DFT results

When inverse spinel magnesium orthostannate in Imma is calculated with r²SCAN shifted to the HSE06 gap, the real part of the refractive index for E ∥ a at 589 nm is 1.76, the refractive index n along [010] at λ = 589 nm is 1.80 and the refractive index along the c axis at 589 nm is 1.81.
We ran r²SCAN+rVV10 on Ba5P2OS in Cmc21 and found that its band gap pressure coefficient is -30.4 meV/GPa, its calculated ∂E_g/∂(ln V) is 1.03 eV, its calculated dE_g^dir/d ln V is 1.03 eV and its bulk modulus is 34.0 GPa.
When HfFeNi₄ in F-43m is calculated with r2SCAN, the hafnium 5d density of states at the Fermi energy per eV per hafnium atom is 0.36, the iron 3d density of states at the Fermi energy per eV per iron atom is 0.57 and the nickel 3d density of states at the Fermi energy per eV per nickel atom is 0.27.
We ran r2SCAN on KTl2PaF8 in I-4m2 and found that its energy offset between the first and second valence bands is 0.20 eV.
When RbBa(NH2)3 in C2/c is calculated with r2SCAN, the elastic tensor component C46 is -2.0 GPa.
We ran HSE06 on AgCoIO₆ in C2 and found that its calculated bandgap energy is 1.4 eV.
We ran r2SCAN on Ca2YAu3 in Cmmm and found that its calcium 3d density of states at the Fermi energy per eV per calcium atom is 0.45, its yttrium 4d density of states at the Fermi energy per eV per yttrium atom is 0.92 and its gold 5d density of states at the Fermi energy per eV per gold atom is 0.063.
We ran r2SCAN on YFeAl₅ in P4/mmm and found that its distance between the nearest iron and aluminum atoms is 2.48 Å and its distance between the nearest yttrium and aluminum atoms is 2.99 Å.
When Y₆Pt₂C in P2₁/c is calculated with r2SCAN, the E_f is -0.8 eV per atom.
When Ba₂IF₃ in P-3m1 is calculated with r2SCAN, the distance to the convex hull is 22 meV per atom, the energy of cohesion is 5.00 eV per atom, the theoretical density is 5.34 g cm⁻³ and the spin-orbit-corrected formation energy per atom is -3.666 eV per atom.
We ran r2SCAN on Zr₄Re₂N in Fd-3m and found that its Fermi-level DOS including spin-orbit effects is 0.53 per eV per atom.
We ran r2SCAN on La₂NiPd in P2₁/m and found that its lanthanum 5d density of states at the Fermi energy per eV per lanthanum atom is 0.91, its lanthanum 4f density of states at the Fermi energy per eV per lanthanum atom is 0.087, its nickel 3d density of states at the Fermi energy per eV per nickel atom is 0.26 and its palladium 4d density of states at the Fermi energy per eV per palladium atom is 0.11.
We ran r2SCAN on HoIrGe in Pnma and found that its L* is 71, its redness (a*) is -2, its color parameter b* is 1 and its C* (CIELAB color) is 2.
We ran r2SCAN on Sc₆C₂PSe₃ in C2/m and found that its intraband plasma frequency is 2.91 eV, its Fermi velocity v_F (rms) is 5.34 ×10⁵ m/s, its bulk resistivity × electron mean free path is 31.8 ×10⁻¹⁶ Ω m², its ħω_p,min is 2.33 eV, its maximum plasma frequency is 3.39 eV and its ρ_0λ along the best axis is 24.6 ×10⁻¹⁶ Ω m².
When SrIrIn in C2/m is calculated with r2SCAN, the E_f is -0.5 eV per atom.
We ran r²SCAN+rVV10 on Hg₃BeTe₄ in P-43m and found that its electron band mass is 0.06 m0.
When K₂ZrGe₂O₇ in C2/c is calculated with r²SCAN shifted to the HSE06 gap, the long-wavelength index of refraction is 1.75, the optical permittivity ε_opt is 3.06, the 589 nm refractive index is 1.77, the birefringence Δn at long wavelengths is 0.053, the birefringence (λ = 589 nm) is 0.057 and the Abbe's number is 47.
We ran r2SCAN on Cr₂Rh₃ in I4/mmm and found that its maximum spin moment within an atomic sphere is 2.74 μ_B.
We ran r2SCAN on Zr3InS in C2/m and found that its abs(C_Q) for S is 2.04 MHz and its highest nuclear quadrupole resonance frequency of sulfur is 1.12 MHz.
We ran r2SCAN on Mo3SnN in Pm-3m and found that its V/N is 14 Å^3/atom.
We ran r2SCAN on ZrZn₁₁ in I4₁/amd and found that its ε′(633 nm) is 9.6 and its absorptive part ε_2 of the complex permittivity for 633 nm light is 39.
When Ca₂YSc in P4mm is calculated with r2SCAN, the mean atoms-in-molecules (AIM) charge on Ca is 0.95 e.
We ran r²SCAN+rVV10 on GdBi3O4Cl4 in Pmm2 and found that its calculated smallest direct band-gap energy E_g,dir is 3.20 eV and its calculated E_g^SOC is 2.76 eV.
When Nb₂MoRh in P4/mmm is calculated with r2SCAN, the interband ε_2 at 0.5 eV is 62, the interband ε_2 at 0.75 eV is 54, the interband ε_2 at 1 eV is 39, the interband ε_2 at 1.25 eV is 31, the interband ε_2 at 1.5 eV is 46 and the interband ε_2 at 2 eV is 37.
When Zn₇Ga₃ in C2/m is calculated with r2SCAN, the interband ε_2 at 0.5 eV is 85, the interband ε_2 at 0.75 eV is 43, the interband ε_2 at 1 eV is 30, the interband ε_2 at 1.25 eV is 27, the interband ε_2 at 1.5 eV is 28 and the interband ε_2 at 2 eV is 39.
We ran r2SCAN on SrGeO₄H₂ in I-42d and found that its abs(C_Q) for Ge is 4.93 MHz, its highest nuclear quadrupole resonance frequency of germanium is 0.821 MHz, its V_zz at the O nucleus is 8.13 ×10²¹ V/m², its η of the EFG at O is 0.83, its abs(C_Q) for O is 5.03 MHz and its highest nuclear quadrupole resonance frequency of oxygen is 1.37 MHz.
When Ag₂Au₈Ga in C2/m is calculated with r2SCAN, the interband ε_2 at 3 eV is 7.6 and the interband ε_2 at 5 eV is 4.5.
When GeV₄Se₈ in I-4m2 is calculated with r2SCAN, the electronic density of states at the Fermi level N(E_F) is 0.39 per eV per atom.
When Sc₆Ni₂Au in Immm is calculated with r2SCAN, the scandium 3d density of states at the Fermi energy per eV per scandium atom is 1.06, the nickel 3d density of states at the Fermi energy per eV per nickel atom is 0.33 and the gold 5d density of states at the Fermi energy per eV per gold atom is 0.084.
When SrCo₃Si₇ in R-3c is calculated with r2SCAN, the V_zz at the Sr nucleus is 5.00 ×10²¹ V/m², the η of the EFG at Sr is 0.00, the abs(C_Q) for Sr is 36.9 MHz, the highest nuclear quadrupole resonance frequency of strontium is 6.14 MHz, the V_zz at the Co nucleus is -5.60 ×10²¹ V/m² and the η of the EFG at Co is 0.39.
We ran r2SCAN on BaIr2Ga5 in Immm and found that its shear elastic modulus is 34.9 GPa, its Young's modulus of elasticity is 83.5 GPa, its Poisson's ratio (μ) is 0.20, its theoretical density is 8.78 g cm⁻³, its bulk modulus is 41.7 GPa and its universal anisotropy index A^U is 0.85.
When C12H24Si3 in Fdd2 is calculated with r²SCAN+rVV10, the c-axis hole mass m_h,c is 8.0 m0, the hole mass along the b-axis is 8.9 m0 and the m_h* along a is 16 m0.